Calculated properties

HSE06 on r²SCAN geometries gives an O atom (bonded to 1 Ga and 2 Zn; 2.87 Å from the defect) at an O vacancy holding one H (charge -1; as H on metal; the missing O was bonded to 2 In and 1 Ga; nearest metals Ga at 2.0 Å, In at 2.6 Å, In at 2.9 Å, Ga at 2.9 Å and Zn at 3.3 Å) in amorphous InGaZnO4 of low density (5.53 g/cm³) (remark: such values missed their lab check; a learned potential made the glass; metals trap two of the electrons, and in HSE06 such forms are almost never as stable as charge +1) a C_Q(¹⁷O) of 3.85 MHz.